Computed values

In dangling bond (backed by two P and one O) with Si in place of the In near the interface of Al2O3 on In-terminated InP(001), within InP at 0.3 Å from interface 2, formed by Al$_2$O$_3$ and the lower InP(001) surface ending in a cation plane
functional: HISS
remark: one site in one model; the defect moves or rebonds away from this site; the same calculation in HSE06 missed its lab check
E(+2/+1) − E$_V$, with E$_V$ of InP: 1.15 eV